crystal	case	theory	remark	initial-state chemical shift of the Zn 1s binding energy from its mean in the defect-free film [eV]	defect-induced initial-state shift in the Zn 1s binding energy of the same atom [eV]
amorphous InGaZnO4	Zn atom (neighbours O at 1.86, 1.87 and 1.92 Å; nearest metal Zn at 3.08 Å; 2.21 Å from the defect) at an O vacancy (charge +2; the missing O was bonded to 1 In, 1 Ga and 1 Zn; nearest metals In at 2.1 Å, Zn at 2.2 Å, Ga at 2.4 Å, Zn at 2.9 Å and Zn at 3.0 Å)	r²SCAN	not checked against measurements; a learned potential made the glass; without the cell's charged background, about 0.2 eV higher per unit of positive charge; with the core hole its sign may differ	0.81	0.78
amorphous indium-zinc oxide (1:3 In:Zn)	Zn atom (bonded to 5 O; 1.84 Å from the defect) at an O vacancy (charge 0; the missing O was bonded to 1 In and 3 Zn; nearest metals In at 1.7 Å, Zn at 1.8 Å, Zn at 1.9 Å, Zn at 2.3 Å and Zn at 3.4 Å)	r²SCAN	not checked against measurements; a learned potential made the glass; with the core hole its sign may differ	0.55	0.54